DFT results

1. Mn5GeB2 (1 0 3) surface (I4/mcm, #140): r²SCAN E_surf 1.9 J/m²
2. Li3In3Sn5 (P-43m), (111) surface: r²SCAN+rVV10 E_surf 0.6 J/m²
3. Y2Fe3RhGe4 (0 0 1) surface (P-4m2, #115), without spin polarization: GGA-PBEsol E_surf 1.5 J/m²
4. Tl2Sb2S (R-3m), (0001) surface: r²SCAN+rVV10 E_surf 0.2 J/m²
5. Fe6Si2B (P-62m), (11-21) surface: r²SCAN E_surf 2.2 J/m²
6. Ca2Al2O5 (0 1 0) surface (Ima2, #46): r²SCAN E_surf 1.6 J/m²
7. CoCu7 (Fm-3m), (100) surface: r²SCAN E_surf 1.8 J/m²
8. Zr4IrSi4 (2 0 -1) surface (C2/m, #12): r²SCAN E_surf 1.9 J/m²
9. La2Tc2O7 (2 1 1) surface (Fd-3m, #227): r²SCAN E_surf 1.5 J/m²
10. SiBI7 (R3), (10-11) surface: r²SCAN E_surf 0.0 J/m²
11. rhombohedral perovskite LaAlO3 (10-14) surface: r²SCAN E_surf 1.5 J/m²
12. Mn3Co2 (10-14) surface (R-3m, #166): r²SCAN E_surf 2.4 J/m²
13. MoB2O6 (Pmn21), (010) surface: r²SCAN E_surf 0.3 J/m²
14. NiSO4 (1 1 1) surface (Pnma, #62): r²SCAN+U E_surf 0.7 J/m²
15. C13Sb2H2Br6 (P-1), (017) surface: r²SCAN+rVV10 E_surf 0.1 J/m²
16. ZrNb5C5 (0 1 0) surface (C2/m, #12): r²SCAN E_surf 1.8 J/m²
17. Mn2BeAs2 (P42/nmc), (112) surface: r²SCAN E_surf 0.8 J/m²
18. TiW (3 3 1) surface (Fd-3m, #227): r²SCAN+rVV10 E_surf 2.9 J/m²
19. Cr4CoAl3 (1 1 0) surface (P4/mmm, #123): r²SCAN E_surf 1.9 J/m²
20. MnSn(PO4)2 (0 1 0) surface (P21/m, #11): r²SCAN+U E_surf 0.6 J/m²
21. Mn4Rh2Cu2N (I4/mmm), (001) surface: r²SCAN E_surf 1.6 J/m²
22. Au2Ga3Al (0 0 1) surface (P4/nmm, #129): r²SCAN E_surf 0.9 J/m²
23. CuFeO2 (1 0 1) surface (P41212, #92): r²SCAN+U E_surf 1.1 J/m²
24. Ti2O3 (3 1 0) surface (Im-3m, #229): r²SCAN E_surf 1.0 J/m²
25. tetragonal BaTiO3 (P4mm), (210) surface: r²SCAN E_surf 1.0 J/m²
26. Zr3TaTc4C4 (0 1 0) surface (Pma2, #28): GGA-PBEsol E_surf 2.1 J/m²
27. ZrTiMn4 (10-11) surface (R3m, #160): r²SCAN E_surf 1.9 J/m²
28. Co2BeB (10-10) surface (P-6m2, #187): r²SCAN E_surf 2.3 J/m²
29. V8ReGe (0 0 1) surface (P2/m, #10): GGA-PBEsol E_surf 2.6 J/m²
30. TlCu2AsS4 (1 0 0) surface (I-42m, #121): r²SCAN+rVV10 (remark: may be polar) E_surf 0.2 J/m²
31. NO2 (1 1 0) surface (P-1, #2): r²SCAN+rVV10 E_surf 0.2 J/m²
32. Zr2Fe2In (0 1 0) surface (Cmmm, #65): r²SCAN E_surf 1.5 J/m²